DFT results

r2SCAN meta-GGA gives Ti$_4$ZnInN$_2$ (space group #187) a mean atomic volume of 14 A^3/atom.

DFT-LDA predicts that InGa (space group #123) (remark: doubtful) has an average electron speed at the Fermi level of 15.16 10⁵ m/s.

r2SCAN meta-GGA gives ZrPd$_2$Zn$_3$ (space group #99) a mass per unit volume of 8.959 g cm⁻³, an avg. NN distance r$_{NN}$ of 2.670 Å, a unit-cell edge length a of 3.165 Å, a unit-cell edge length c of 9.257 Å and a mean bond length between the Zr site and its 14 nearest neighbours of 3.020 Å.

r2SCAN+D3(BJ) gives HfVS$_2$Se$_2$ (space group #10) a unit-cell edge length a of 5.988 Å, a b-axis length of 3.517 Å, a unit-cell edge length c of 6.088 Å, a mass per unit volume of 5.849 g cm⁻³, an avg. NN distance r$_{NN}$ of 2.473 Å and a V–neighbour distance averaged over the 6 closest atoms of 2.455 Å.

DFT (PBEsol) predicts that NaAgC$_2$N$_2$ (space group #166) has an ε$_s$ of 5.

HSE06 hybrid DFT gives YGa (space group #63) (remark: doubtful) an average electron speed at the Fermi level of 3.157 10⁵ m/s.

DFT (PBEsol) gives CsYTe$_2$ (space group #160) an average electron effective mass of 0.47 m_e.

r2SCAN+D3(BJ)-ATM predicts that TiTaRuAl3 (space group Amm2) has a mean atomic volume of 15 A^3/atom.

GW (G₀W₀@r2SCAN) gives MgZnSn$_2$As$_4$ (space group #82) a calculated direct band gap of 0.975 eV.

DFT (PBEsol) predicts that Sr$_2$SSe (space group #166) has an E − E(P4/mmm) of -8.64 meV atom⁻¹.

r2SCAN+D3(BJ)-ATM predicts that Rh$_2$AlB$_2$ (space group #139) has a mean atomic volume of 11 A^3/atom.

B3LYP gives ScAlN2 (space group P-4m2) a calculated electronic band gap of 3.9 eV.

PBE0-1/3 gives Co$_4$As$_3$PSeS$_3$ (space group #146) a Debye temperature derived from elastic moduli of 602.7 K.

HSE06 hybrid DFT predicts that PtNiSi$_2$ (space group #31) has a calculated electronic band gap of 0.0 eV.

SevenNet-0 (machine-learned potential) predicts that Cu$_3$S$_2$Se (space group #160) has an incompressibility of 81 GPa.

r2SCAN meta-GGA predicts that GaAlPBi (space group #156) (at the lattice parameters of GaAlPSb) has an avg. NN distance r$_{NN}$ of 2.433 Å and a mean bond length between the Bi site and its 4 nearest neighbours of 2.628 Å.